crystal	symmetry	functional	result
Ni$_{5}$IrZn$_{4}$ intermetallic	P4/mmm, #123	r2SCAN meta-GGA	average atomic basin volume of nickel from Bader analysis 11.5 Å^3; average atomic basin volume of iridium from Bader analysis 15.5 Å^3; average atomic basin volume of zinc from Bader analysis 11.2 Å^3
Sr$_{2}$AgZn$_{7}$ intermetallic	P$\bar{4}$m2, #115	r2SCAN meta-GGA	average atomic basin volume of strontium from Bader analysis 19.4 Å^3; average atomic basin volume of silver from Bader analysis 23.7 Å^3; average atomic basin volume of zinc from Bader analysis 20.2 Å^3
Pd12Au3Al	P4/mmm	r2SCAN meta-GGA	average atomic basin volume of palladium from Bader analysis 15.5 Å^3; average atomic basin volume of gold from Bader analysis 17.2 Å^3; average atomic basin volume of aluminum from Bader analysis 6.8 Å^3
CMg$_{2}$OSc$_{6}$	Fm$\bar{3}$m, #225	r2SCAN meta-GGA	average atomic basin volume of scandium from Bader analysis 16.0 Å^3; average atomic basin volume of magnesium from Bader analysis 29.6 Å^3; average atomic basin volume of carbon from Bader analysis 19.3 Å^3; average atomic basin volume of oxygen from Bader analysis 13.5 Å^3
lanthanum europium zirconium oxide (La$_{3}$EuZr$_{4}$O$_{14}$)	R$\bar{3}$m, #166	r2SCAN meta-GGA	average atomic basin volume of lanthanum from Bader analysis 18.1 Å^3; average atomic basin volume of europium from Bader analysis 15.6 Å^3; average atomic basin volume of zirconium from Bader analysis 10.1 Å^3; average atomic basin volume of oxygen from Bader analysis 14.4 Å^3
calcium niobium oxide (CaNb$_{3}$O$_{6}$)	Immm, #71	r2SCAN meta-GGA	average atomic basin volume of calcium from Bader analysis 11.2 Å^3; average atomic basin volume of niobium from Bader analysis 12.2 Å^3; average atomic basin volume of oxygen from Bader analysis 12.4 Å^3
thallium actinium selenide (Tl$_{5}$AcSe$_{4}$)	C2/m, #12	r2SCAN+rVV10	average atomic basin volume of thallium from Bader analysis 31.7 Å^3; average atomic basin volume of actinium from Bader analysis 25.6 Å^3; average atomic basin volume of selenium from Bader analysis 34.7 Å^3
Cl$_{6}$I$_{5}$Ta	P$\bar{1}$, #2	r2SCAN+rVV10	average atomic basin volume of tantalum from Bader analysis 10.8 Å^3; average atomic basin volume of iodine from Bader analysis 41.5 Å^3; average atomic basin volume of chlorine from Bader analysis 30.3 Å^3
YPdPtAl intermetallic	P$\bar{3}$m1, #164	r2SCAN meta-GGA	average atomic basin volume of yttrium from Bader analysis 14.6 Å^3; average atomic basin volume of palladium from Bader analysis 24.1 Å^3; average atomic basin volume of platinum from Bader analysis 27.1 Å^3; average atomic basin volume of aluminum from Bader analysis 8.8 Å^3
ZrGa$_{3}$Al$_{2}$ intermetallic	Cmmm, #65	r2SCAN meta-GGA	average atomic basin volume of zirconium from Bader analysis 15.4 Å^3; average atomic basin volume of gallium from Bader analysis 19.5 Å^3; average atomic basin volume of aluminum from Bader analysis 13.8 Å^3
K2BaHg2Se4	C2/m	r2SCAN+rVV10	average atomic basin volume of potassium from Bader analysis 23.1 Å^3; average atomic basin volume of barium from Bader analysis 26.4 Å^3; average atomic basin volume of mercury from Bader analysis 25.7 Å^3; average atomic basin volume of selenium from Bader analysis 38.8 Å^3
lutetium tungsten oxide (Lu$_{2}$WO$_{6}$)	P2$_{1}$2$_{1}$2$_{1}$, #19	r2SCAN meta-GGA	average atomic basin volume of lutetium from Bader analysis 11.8 Å^3; average atomic basin volume of tungsten from Bader analysis 8.6 Å^3; average atomic basin volume of oxygen from Bader analysis 13.3 Å^3